Calculations on gaseous GeCl3(OEt) (name: trichloro(ethoxy)germane) with binary-encounter-Bethe (BEB) theory on Hartree-Fock orbitals with an ωB97M-V threshold (remark: this method missed its lab check) yield a peak total electron-impact ionisation cross-section of 17.7 Å².

Calculations on gaseous LaH(NHMe)2 (name: hydridobis(methylamido)lanthanum) with binary-encounter-Bethe (BEB) theory on G0W0 levels//ωB97X-D3(BJ) (remark: not checked against measurements) yield a peak total electron-impact ionisation cross-section of 19.2 Å² and an electron energy at which the ionization cross section peaks of 68 eV.

Calculations on gaseous ZnCl(O2CH) (name: chloro(formato)zinc) with binary-encounter-Bethe (BEB) theory on Hartree-Fock orbitals with an ωB97M-V threshold (remark: this method missed its lab check) yield a peak total electron-impact ionisation cross-section of 9.59 Å².

With binary-encounter-Bethe (BEB) theory on G0W0 levels//ωB97X-D3(BJ), we obtain for gaseous Sc(OMe)2 (name: dimethoxoscandium) (remark: not checked against measurements) a peak total electron-impact ionisation cross-section of 14.5 Å² and an electron energy at which the ionization cross section peaks of 76 eV.

With binary-encounter-Bethe (BEB) theory on Hartree-Fock orbitals with an ωB97M-V threshold, we obtain for gaseous SiH2(OtBu) (name: (tert-butoxo)dihydridosilicon) (remark: this method missed its lab check) a peak total electron-impact ionisation cross-section of 15.5 Å².

Calculations on gaseous Sb(OEt)2 (name: diethoxoantimony) with binary-encounter-Bethe (BEB) theory on G0W0 levels//ωB97X-D3(BJ) (remark: this method missed its lab check) yield a peak total electron-impact ionisation cross-section of 20.0 Å².

Calculations on gaseous S(O)H2 (name: dihydridooxosulfur) with binary-encounter-Bethe (BEB) theory on G0W0 levels//ωB97X-D3(BJ) (remark: this method missed its lab check) yield a peak total electron-impact ionisation cross-section of 5.83 Å².

Calculations on gaseous SiCl(OH)2 (name: chlorodihydroxosilicon) with binary-encounter-Bethe (BEB) theory on Hartree-Fock orbitals with an ωB97M-V threshold (remark: this method missed its lab check) yield a peak total electron-impact ionisation cross-section of 9.03 Å².

Calculations on gaseous GaF3(NCMe) (name: (acetonitrile)trifluorogallium) with binary-encounter-Bethe (BEB) theory on G0W0 levels//ωB97X-D3(BJ) (remark: this method missed its lab check) yield a peak total electron-impact ionisation cross-section of 12.2 Å².

Calculations on gaseous PH2(OH) (name: hydroxyphosphine) with binary-encounter-Bethe (BEB) theory on Hartree-Fock orbitals with an ωB97M-V threshold (remark: this method missed its lab check) yield a peak total electron-impact ionisation cross-section of 5.80 Å².

With binary-encounter-Bethe (BEB) theory on G0W0 levels//ωB97X-D3(BJ), we obtain for gaseous ClCO (name: chloroformyl radical) (remark: this method missed its lab check) a peak total electron-impact ionisation cross-section of 6.20 Å².

With binary-encounter-Bethe (BEB) theory on G0W0 levels//ωB97X-D3(BJ), we obtain for gaseous Ni(PF3)3 (name: tris(trifluorophosphine)nickel) (remark: not checked against measurements) a peak total electron-impact ionisation cross-section of 21.9 Å² and an electron energy at which the ionization cross section peaks of 114 eV.